LuSeO3F in P-1, -1% (001) biaxial strain
functional: GGA-PBEsol
calculated band gap: 4.02 eV